First-principles data

WO2F2, Nb_W defect in a sheet, 25% Nb | DFT (LDA) | work function 9.03 eV
Ca5Mg4Y (P4/mmm, #123), (101) slab, 15.2 Å film | DFT-PBEsol | work function 3.09 eV
Y2CuAl3 (P6_3/mmc, #194), (10-10) slab, 14.3 Å film | DFT-HSE06 | work function 3.15 eV
Au5Cu, slab cut parallel to the (010) plane, about 8 Å thick ({11-20} on the underlying hexagonal axes), with Ag for the outermost Au | HISS | work function 4.12 eV
Mn2CoZn (P4mm), (110) surface, 4.0 Å film | DFT-r2SCAN | work function 4.47 eV
BSe, B_Se⁰ defect in a sheet, 36-atom cell | DFT-HSE06 (remark: doubtful) | work function 6.15 eV
YTiIr2Al (I-4m2, #119), (100) slab, 4.0 Å film | DFT (LDA) | work function 3.48 eV
SrIr2Si2 (I4/mmm, #139), (100) slab, 16.4 Å film | r2SCAN+SOC | work function 4.09 eV